Computed values

| compound | symmetry | system | theory | remark | result |
|---|---|---|---|---|---|
| Heusler VNi2Sn | Fm-3m | - | PBEsol+DMFT | - | largest lasting moment of a d shell in the paramagnet 1.190 μB; largest instantaneous moment of a d shell 2.220 μB; mass enhancement of the quasiparticles 1.943 |
| VRhSb | F-43m | at 5 GPa | DFT (r2SCAN) | without LO-TO splitting | highest zone-center phonon 229 cm-1 |
| MgTiRhAl | F-43m | - | DFT (r2SCAN) | - | hole mass (harmonic mean over directions) 0.980 m_e; shear modulus (Hill average) 67.97 GPa; Young's modulus (Hill average) 175.7 GPa; elastic constant C11 187.1 GPa; elastic constant C12 118.1 GPa |
| AgAuS | No. 11 | - | GW (G0W0 from r²SCAN) | - | calculated band gap 1.22 eV |